{"compound": "thermal ALD of Ru on Ru(0001) from Ru(tmm)(CO)3, then O2, then NH3", "system": "doses: 10 Pa for 2 s then 100 Pa for 10 s then 100 Pa for 10 s, with 5 s purges, tmm: trimethylenemethane", "method": "a mean-field microkinetic model on rev-vdW-DF2 (worse than guessing on published processes)", "remark": "this model missed its lab check; the model has no sink for the precursor's carbon, so any that stays limits growth; self-limited growth", "net GPC (Ru, 100 °C) [atoms/nm²]": 2.5, "net GPC (Ru, 200 °C) [atoms/nm²]": 3.8, "net GPC (Ru, 300 °C) [atoms/nm²]": 4.0}